Calculated properties

pristine W(110) compared with an amorphous Si3N4 surface carrying 4.3 NH2 and 4.3 NH groups per nm², initial uptake of methoxo(methyl)bis(methylcyclopentadienyl)hafnium after the inhibitor bis(dimethylamino)dimethylsilane (100 Pa; a full layer wherever it stays), at 10 Pa precursor | transition-state theory on rev-vdW-DF2//r2SCAN+rVV10 (no better than guessing on published processes) (remark: this method missed its lab check on sticking probabilities; first steps on ideal surfaces, not a film's selectivity; one patch of a glass that a learned potential made; the slab has a lower form; this approach missed its lab check on selectivity; uptake on W(110) may be too high) | log10 of the uptake rate on W(110) over that on Si3N4 (150 °C): -3.6 | log10 of the uptake rate on W(110) over that on Si3N4 (250 °C): -2.8 | log10 of the uptake rate on W(110) over that on Si3N4 (350 °C): -2.2